Gd2CuO4 (I4/mmm) by HISS => net magnetic moment μ 2.01 Bohr magnetons per atom
MnFe3Pt4Ni5 (Cm) by PET-OMat-S (machine-learned potential) => average volume per atom 12.9 A^3/atom
BaHgSnS4 (Ama2), neutral Hg self-interstitial (Hg_i), 28-atom host supercell, chemical potentials taken from the elemental phases by HSE06 (remark: doubtful: it includes the strain energy of another functional's geometry) => formation energy 0.80 eV
Ca3GeN3 (R-3) by vdW-DF3-opt2 => average volume per atom 16.0 A^3/atom
Zr8In2C3N3 (P-3m1), neutral missing Zr atom (V_Zr) (next to 6 N), 48-atom host supercell, chemical potentials taken from the elemental phases by r2SCAN => formation energy 3.65 eV
LaAu2Ag2 (I4/mmm), (100) face, film 10.0 angstroms in thickness by HSE06 => DOS within ~0.2 eV of EF 0.377 states/eV per atom
NiAu4 (I4/m), (110) face, film 8.9 angstroms in thickness by AM05 => DOS within ~0.2 eV of EF 0.599 states/eV per atom
SrGaTaO5 (C2/c), (110) face, film 10.4 angstroms in thickness by HSE06 => theoretical Eg^dir 5.372 eV